Calculated properties

PET-OMat-S (machine-learned potential) gives Sc4TiSe3 [Cmmm, No. 65] (remark: not the ground state) a formation energy of -0.91 eV per atom.
DD-PBE0 gives CsGeSbBr6 [P312] a calculated smallest direct gap of 4.274 eV.
LDA gives C17H15NS4 [P1] (remark: doubtful: it includes the strain energy of another functional's geometry) a formation energy of 0.06 eV per atom.
r2SCAN gives Mo4IrCoSi2 [P-4m2, No. 115] a net magnetic moment of 0.20 μB per atom.
PBEsol predicts that CuCoSnSe4 [Imma] has an elastic Debye temperature of 285.4 K.
rev-vdW-DF2 gives C2N2 [Pbca, No. 61] (pressurized to 1 GPa) a volume of 14.8 Å³ per atom.
rev-vdW-DF2 gives ordered NiTe0.5Se1.5 [C2/m, No. 12] (remark: doubtful: the cells may differ in a second way, such as a distortion that only some of them made, so their differences needn't come from the stated change) an energy relative to the R-3m order of -45.30 meV/atom.
PET-OMat-S (machine-learned potential) predicts that BaPtTeS6 [P-31c, No. 163] has a volume of 27.2 Å³ per atom.
OFR2 predicts that Cu3AgCd2Si2Te8 [C2] (remark: doubtful: it includes the strain energy of another functional's geometry) has a formation energy of -0.17 eV per atom.
HSE06 gives Li3AuCl4 [R3m, No. 160] a formation energy of -1.44 eV per atom.
HSE06 predicts that W2MoAl7Co [Cm] has a calculated band gap of 0.00 eV.
PET-OMat-S (machine-learned potential) predicts that SmCo3B2 [P6/mmm, No. 191] (-3.6% uniaxial strain parallel to [0001]) has an energy relative to the unstrained cell of 6.270 meV/atom and a uniaxial stress, positive in tension of -5.565 GPa.
MACE-MPA-0 (machine-learned potential) gives FeCo6Ni2 [Immm, No. 71] a lowest optical phonon at the zone centre (negative if imaginary) of 106.9 cm⁻¹.
M06-SX predicts that N [C222_1, No. 20] (pressurized to 0.5 GPa) has an onset of strong absorption (10 per μm) of 10.90 eV, a reflectance at 589 nm of 2.545 %, a refractive index at 589 nm of 1.380, an extinction coefficient at 589 nm of 0.000, a refractive index at 193 nm of 1.447 and an extinction coefficient at 193 nm of 0.000. In experiments on N2 (solid) at ambient pressure, the refractive index is 1.22 (at 488 nm, 60 K).
BLYP gives BaFeRhO6 [P312, No. 149] (pressurized to 1.5 GPa) (remark: doubtful) a density of states within about 0.2 eV of the Fermi level of 0.263 states/eV per atom, a spin polarisation near the Fermi level of 50.81 % and a largest spin moment on one atom of 1.938 μB.
r2SCAN predicts that Cd2LaNi [Cmcm, No. 63] (-0.75% uniaxial strain parallel to [010]) has a longest distance from Cd to its first shell of neighbours of 3.403 Å and a mean transverse strain of 0.230 %.
DD-RSH-CAM gives C10H9N3 [P-1, No. 2] (pressurized to 1.5 GPa) a calculated smallest direct gap of 4.956 eV.
r²SCAN-L gives CdCuAs [I4_1md, No. 109] (remark: doubtful: it includes the strain energy of another functional's geometry) a formation energy of 0.08 eV per atom.
MS-B86bl gives bcc Fe (spin-parallel state) a net magnetic moment of 2.19 μB per atom. Experiment gives Fe (Im-3m) a saturation moment per atom of 2.22 μB (ground state).
r2SCAN gives ordered TiP0.5Sb0.5 [P6_3/mmc, No. 194] (+2% uniaxial strain parallel to [11-20]) a volume of 18.2 Å³ per atom.
PET-MAD-S 1.6+D3(BJ) (machine-learned potential) gives CsLuZnF6 [P312, No. 149] a bulk modulus of 33 GPa.
LDA predicts that Ag2AlGaO4 [R-3m, No. 166] has a calculated smallest direct gap of 2.497 eV.
PBEsol predicts that BaSrGeAs2 [P2_1, No. 4] ((001) biaxial strain, ε = +1.5%) has a hole mass (harmonic mean over directions) of 0.684 m_e, an energy relative to the unstrained cell of 3.215 meV/atom and a mean in-plane stress, positive in tension of 1.216 GPa.
rev-vdW-DF2 predicts that MgAt2 [P-3m1, No. 164] has an elastic constant C13 of 6.95 GPa, an elastic constant C33 of 21.80 GPa, an elastic constant C44 of 5.36 GPa and a Poisson's ratio (Hill average) of 0.267.